Computed values

Q: What does r2SCAN meta-GGA give for Sr2Zn5Si3 (P4mm, No. 99)?
A: The shear modulus is 50 GPa and the Young's modulus is 121 GPa.

Task: estimate the r2SCAN meta-GGA result for TiTa2Mo (F-43m) (remark: with spin-orbit coupling).
Answer: energy above competing phases 131 meV/atom